First-principles data

antipolar o-ZrO2 (001) film (Pbca, freestanding, 5 cation layers thick), indexed on a 10.1 × 5.3 × 5.1 Å cell, bare by r2SCAN+rVV10 (remark: not checked against measurements) -> spacing between cation layers 1 and 2 (counted from the surface, mean of both faces) 2.503 Å, spacing between cation layers 2 and 3 (counted from the surface, mean of both faces) 2.543 Å
a free-standing (010) film of 6 cation layers cut from monoclinic (P21/c) HfO2, with 4 H2O taken up on each face per 26 Å² cell by r2SCAN+rVV10 (remark: not checked against measurements) -> spacing between cation layers 1 and 2 (counted from the surface, mean of both faces) 2.599 Å, spacing between cation layers 2 and 3 (counted from the surface, mean of both faces) 2.593 Å, spacing between cation layers 3 and 4 (counted from the surface, mean of both faces) 2.591 Å